At the DFT (PBE) level, a sheet of C shows an average two-dimensional elastic modulus E<sub>2D</sub> of 341.9 N/m.
At the DFT (PBE) level, a two-dimensional crystal of ScBiSnSe<sub>4</sub> shows an average two-dimensional elastic modulus E<sub>2D</sub> of 80.75 N/m.